Computed values

optB88-vdW//rev-vdW-DF2 predicts that the reaction SiH4* → SiH3* + H* on Ni-terminated δ-Ni2Si(100) (axes b < a < c) precovered with 2.9 CH2CHCH2 per nm² (periodic surface cell of 1.05 square nanometres) (remark: not checked against measurements; the layer rearranges into a higher form than its reference, and a lower one may exist) has a reaction energy (each species adsorbed separately) of -0.08 eV.
r²SCAN+rVV10 gives the reaction O-H* + SiH3Cl → O-SiH3* + HCl (first ligand exchange) on hydroxylated m-HfO2(-111) surface with 2.3 nm⁻² terminal and 2.3 nm⁻² bridging OH (computational cell spanning 1.31 nm^2) (remark: not checked against measurements; other bonds change too) a reaction energy (from the separated reactants to the separated products) of -0.18 eV, a reaction energy (from the separated reactants to the adsorbed products, before desorption) of -0.83 eV and a desorption energy of the gaseous product of 0.65 eV.
rev-vdW-DF2 gives the reaction CHCCHCHCO* → CHCHCCH* + CO* on Ir(100) (remark: not checked against measurements) a reaction energy (each species adsorbed separately) of -0.88 eV.
ωB97M-V//r²SCAN+rVV10 gives the reaction O-AlMe(OiPr)* + OH → O-Al(OH)(OiPr)* + Me (ligand's substitution by a radical; following O-H* + AlMe2(OiPr) → O-AlMe(OiPr)* + CH4; the grafted Al is bonded to one O and one OH of the surface) on OH-terminated α-Al2O3(0001) with a bridging-OH coverage of 15.3 per nm² (1.37 nm² simulation cell) (remark: not checked against measurements) a reaction energy (from the separated reactants to the separated products) of -1.99 eV, a reaction energy (from the separated reactants to the adsorbed products, before desorption) of -2.27 eV and a desorption energy of the gaseous product of 0.28 eV.
r²SCAN+rVV10//rev-vdW-DF2 predicts that the reaction NiCp(NO)* → Ni(cyclo[CCHCHCHCH])(NO)* + H* on Ni/Si-terminated NiSi(010) (axes b < a < c) (remark: this method puts whole depositions too far uphill; an adsorbate's ring lies on the surface, and has nearly left its metal) has a reaction energy (each species adsorbed separately) of -0.29 eV.
HSE06-D3(BJ)//r²SCAN+rVV10 with a ωB97M-V cluster correction gives the etch step (*O)2SiF2 + HCl(g) + NH3(g) → (*O)SiClF2 + *OH + NH3(g) (HCl breaking the Si-O back bond, with NH3 as the proton's relay) on α-quartz SiO2(0001) with 9.7 geminal silanols per nm² (1.44 nm² cell) (remark: not checked against measurements) a reaction energy (from the separated reactants to the separated products) of 0.70 eV and a reaction energy (from the separated reactants to the adsorbed products, before desorption) of 0.19 eV.
rev-vdW-DF2 predicts that the reaction CH2C(O)CHC(O)O* → CH2C(O)CHCO* + O* on Pt(111) (remark: not checked against measurements) has a reaction energy (each species adsorbed separately) of 0.17 eV.
RPBE//r²SCAN+rVV10 gives the reaction Cl* + SiMe3* → SiMe3Cl (ligand's removal by a reducing agent's fragment; following SiMe3Cl → SiMe3* + Cl*; the grafted Si is bonded to three Ta of the surface) on clean Ta(110) (1.23 nm² simulation cell) (remark: not checked against measurements; its electronic state is in doubt) a reaction energy (to the adsorbed products, before desorption) of 1.46 eV and a desorption energy of the gaseous product of -0.32 eV.
r²SCAN+rVV10//rev-vdW-DF2 predicts that Al(CH3)_ads + H_ads → Al_ads + CH4_ads on the (100) surface of rhodium (remark: this method puts whole depositions too far uphill) has a reaction energy (each species adsorbed separately) of 0.46 eV.
RPBE//rev-vdW-DF2 gives the decomposition of adsorbed Al(N(CH3)2)(acac) to adsorbed Al(acac) and N(CH3)2 fragments on RuAl(110) with Al/Ru termination (acac: acetylacetonate) (remark: this method puts whole depositions too far uphill) a reaction energy (each species adsorbed separately) of 0.41 eV.
RPBE//rev-vdW-DF2 predicts that the surface reaction ZrF4* + AlI3* → AlFI3* + ZrF3* on an Al-terminated (110) slab of D0_23 ZrAl3 (remark: this method puts whole depositions too far uphill) has a reaction energy (each species adsorbed separately) of 1.04 eV.
r²SCAN+rVV10 gives the etch step H(g) → H (on the site's neighbour Ge), with the surface's Ge-Ge parted (the first reaction of H• near the Ge-Ge back bond of (*Ge)2GeH2; once the site has reacted with 1 H2) on H-Ge(100) surface (2×1, 1 H on each dimer atom) (lateral cell size: 1.28 nm²) (remark: not checked against measurements) a reaction energy (from the separated reactants to the product) of -0.89 eV.
rev-vdW-DF2 on r²SCAN+rVV10 geometries predicts that the reaction Si-Si + HBr → Si-Br + H-Si of one molecule with one Si-Si bond in hydrogenated amorphous silicon (a-Si:H) containing 10% hydrogen (H12Si108 supercell) (arithmetic mean across 3 typical bonds) (remark: the same calculation in r2SCAN+rVV10 missed its lab check on reaction energies; a learned potential made the glass; some cells of the glass have a lower form; many such bonds gave no path; at some sites the attacked bond doesn't fully break) has a reaction energy (from the free gas and the empty glass, negative if favourable) of 1.36 eV.
r²SCAN+rVV10//rev-vdW-DF2 gives the splitting of H2* into 2 H* on CoSi(100) terminated by both Co and Si, with Cl precoverage of 8.5 per nm² (periodic surface cell of 1.17 square nanometres) (remark: not checked against measurements; the surface itself rearranges; the slab's lower magnetic state isn't used) a reaction energy (each species adsorbed separately) of -0.22 eV.
rev-vdW-DF2 gives the MoF2* + H* -> MoF* + HF* step on the Si-terminated Mo5Si3(110) slab (remark: this method puts whole depositions too far uphill) a reaction energy (each species adsorbed separately) of 1.03 eV.
r²SCAN+rVV10//rev-vdW-DF2 predicts that the reaction Ta((CH3)3CN)(HN(CH3)2)N* → Ta((CH3)3CN)N* + HN(CH3)2* on N-terminated ε-TaN(10-11) (remark: this method puts whole depositions too far uphill) has a reaction energy (each species adsorbed separately) of 0.02 eV.